Simulation summary

When one impact of a neutral 6.8 eV Xe atom on clean (111)-oriented platinum surface (target at 0 K, bombarded at 30° to the normal, line of incidence 1.27 and 1.59 Å from two Pt atoms in the top surface plane, depth zero at the highest host atom, negative on the vacuum side) is calculated with r2SCAN molecular dynamics (remark: one trajectory, not a mean), the substrate kinetic energy E$_k$ at 378.9 fs is 2.14 eV.
We ran harmonic transition-state theory on r2SCAN+rVV10//rev-vdW-DF2 on the dissociation of adsorbed N$_2$O into adsorbed NO and N on Ir(111) (remark: the same calculation in rev-vdW-DF2 missed its lab check on barriers) and found that its log10 of the forward rate constant in s⁻¹ at 200 °C is 9.1, its log10 of the forward rate constant in s⁻¹ at 300 °C is 9.8, its log10 of the forward rate constant in s⁻¹ at 400 °C is 10.3, its log10 of the reverse rate constant in s⁻¹ at 300 °C, per site at unit coverages is -2.3 and its log10 of the fraction of gas-phase collisions with the surface that lead to reaction at 300 °C is -0.3.